DFT results

compound & space group & method & remark & formation energy [eV/atom] & experiment \\
\hline
rhombohedral SrLi3AuSb2 & #160 & MACE-MPA-0 (machine-learned potential) & - & -0.7 & - \\
trigonal Ga5AlSb6 & #156 & PET-OMAD-S (machine-learned potential) & - & -0.1 & - \\
trigonal InSc2N3 & #164 & DFT (PBEsol) & - & -1.3 & - \\
monoclinic FeCoPd2B4 & #6 & DFT-LDA & - & -0.3 & - \\
orthorhombic MoAl2B2 & #44 & DFT (PBE) & doubtful: it includes the strain energy of another functional's geometry & 0.0 & - \\
In2PAs & P-4m2 & DFT (PBE) & - & -0.2 & - \\
Ba4ScNbSe8 & C2/m & DFT (PBE) & - & -1.6 & - \\
orthorhombic TaMo3 & #65 & LAK & - & -0.1 & - \\
tetragonal TiSi2N4 & #122 & DFT (PBE) & - & -1.0 & - \\
murdochite-type Ni6MnO8 & - & DFT (PBE) & not the ground state & -0.8 & - \\
tetragonal Pb2SnTiO6 & #99 & r2SCAN meta-GGA & doubtful: it includes the strain energy of another functional's geometry & -2.0 & - \\
monoclinic Na2H2SbI & #6 & DFT (PBE) & - & -0.4 & - \\
GaAl2N3 & P63mc & DFT-LDA & - & -1.4 & - \\
Mg10AlAs & Amm2 & MS2 & doubtful: it includes the strain energy of another functional's geometry & 0.0 & - \\
rhombohedral InSe & - & PBE+D3(BJ) & - & -0.5 & formation enthalpy -118 kJ/mol (rhombohedral, 298 K) \\
orthorhombic Co3NiSi8 & #47 & DFT (PBEsol) & - & -0.6 & - \\